VCuO2 [P63/mmc], in the unit cell of ScCuO2; TM; net magnetic moment 0.50 μB per atom